DFT results

r2SCAN predicts that Mo5Ge3 (space group I4/mcm, no. 140) has a density of states within about 0.4 eV of the Fermi level of 0.634 states/eV per atom. HSE06 gives Ta2V2CrRh (space group Pm, no. 6) a density of states within about 0.4 eV of the Fermi level of 0.449 states/eV per atom. revTPSS predicts that ordered Hf0.25Ti0.75Se2 (space group C2/m, no. 12) (under 1.5 GPa pressure) has a density of states within about 0.4 eV of the Fermi level of 0.261 states/eV per atom. r2SCAN predicts that Li2WF6 (space group P-31c, no. 163) (remark: doubtful: the average over energy may be far from the value at the Fermi level itself, and can even change the other way) has a density of states within about 0.4 eV of the Fermi level of 0.903 states/eV per atom. WC predicts that Fe4PdPtB4 (space group P4/m, no. 83) (moments aligned ferromagnetically) has a density of states within about 0.4 eV of the Fermi level of 0.723 states/eV per atom, a spin polarisation near the Fermi level of -27.28 % and a largest spin moment on one atom of 1.825 μB. HSE03 predicts that FeCo9Pd2 (space group P3m1, no. 156) (lattice fixed to that of FeCo9Ni2) (remark: doubtful: the cell isn't fully relaxed) has a density of states within about 0.4 eV of the Fermi level of 0.454 states/eV per atom, a spin polarisation near the Fermi level of -49.08 % and a largest spin moment on one atom of 3.152 μB. GAM predicts that SrLaCu2Ge12 (space group I4/mmm, no. 139) (-1% (100) biaxial strain) has a density of states within about 0.4 eV of the Fermi level of 0.425 states/eV per atom. HSE06 gives CoRh6Ni (space group I4/mmm, no. 139) (lattice fixed to that of CoRh6Pt) a density of states within about 0.4 eV of the Fermi level of 0.763 states/eV per atom, a spin polarisation near the Fermi level of -21.38 % and a largest spin moment on one atom of 2.517 μB. r2SCAN gives VNi3 (space group R-3m, no. 166) (lattice fixed to that of NbNi3) (remark: doubtful: the average over energy may be far from the value at the Fermi level itself, and can even change the other way) a density of states within about 0.4 eV of the Fermi level of 1.155 states/eV per atom. r2SCAN gives Nb4Ga2BC (space group P-3m1, no. 164) a density of states within about 0.4 eV of the Fermi level of 0.347 states/eV per atom and an energy relative to the P-31m order of 14.46 meV/atom. PBEsol predicts that TiRuAl (space group Amm2, no. 38) (uniaxially strained by -3% along [001]) has a density of states within about 0.4 eV of the Fermi level of 1.027 states/eV per atom, an energy relative to the unstrained cell of 8.998 meV/atom and a uniaxial stress, positive in tension of -6.198 GPa. rev-vdW-DF2 predicts that HfSnTe4 (space group P-3m1) (at 2 GPa) has a density of states within about 0.4 eV of the Fermi level of 0.432 states/eV per atom. r2SCAN predicts that chromium(II) telluride (CrTe) (space group I-4m2, no. 119) (remark: not the ground state) has a density of states within about 0.4 eV of the Fermi level of 0.363 states/eV per atom and a largest spin moment on one atom of 3.821 μB. When CrTe (NiAs type, P63/mmc) is measured, the ordered moment is 2.45 μB (for Cr). PBEsol+SOC predicts that NbNiPt (space group Pma2) has a density of states within about 0.4 eV of the Fermi level of 1.243 states/eV per atom, a largest spin moment on one atom of 0.142 μB and a largest orbital moment on one atom, in size of 0.007 μB. r2SCAN predicts that Ba3Bi2Se7 (space group I4/mmm, no. 139) has a density of states within about 0.4 eV of the Fermi level of 0.526 states/eV per atom. HSE06 predicts that La4Pd3Rh (space group P-1, no. 2) (P1 atomic arrangement with 50% mixed pairs) has a density of states within about 0.4 eV of the Fermi level of 0.600 states/eV per atom. PBEsol predicts that Co8Fe4AlSi3 (space group Pm-3m, no. 221) (-3% (001) biaxial strain) has a density of states within about 0.4 eV of the Fermi level of 0.844 states/eV per atom, a spin polarisation near the Fermi level of -49.71 %, a largest spin moment on one atom of 2.657 μB, an energy relative to the unstrained cell of 10.70 meV/atom and a mean in-plane stress, positive in tension of -3.749 GPa. r2SCAN gives NbMoCo (space group Cm, no. 8) (under 2.5 GPa pressure) a density of states within about 0.4 eV of the Fermi level of 0.966 states/eV per atom. SCAN gives Hf3TiC2S2 (space group P3m1, no. 156) a density of states within about 0.4 eV of the Fermi level of 0.231 states/eV per atom. r2SCAN gives Hf3Ir4Si4 (space group Immm) a density of states within about 0.4 eV of the Fermi level of 0.398 states/eV per atom. r2SCAN gives InCdBi (space group Pnma, no. 62) (remark: doubtful) a density of states within about 0.4 eV of the Fermi level of 0.411 states/eV per atom. r2SCAN gives Sc3Ti5P8 (space group R-3m, no. 166) a density of states within about 0.4 eV of the Fermi level of 0.512 states/eV per atom. SOGGA gives r-TiAl2 a density of states within about 0.4 eV of the Fermi level of 0.453 states/eV per atom. r2SCAN predicts that Y2Cr3Al (space group R-3m, no. 166) (remark: doubtful: a missing or small moment may come from starting with too little spin, or none) has a density of states within about 0.4 eV of the Fermi level of 1.285 states/eV per atom.